| Crystal | Space group | Method | Remark | ΔH_mix relative to V4CrRh (Cmmm) and Ta4CrRh (Cmmm) [meV per atom] |
|---|---|---|---|---|
| TaV3CrRh | Pm, #6 | OFR2 | doubtful: it includes the strain energy of another functional's geometry | 30.54 |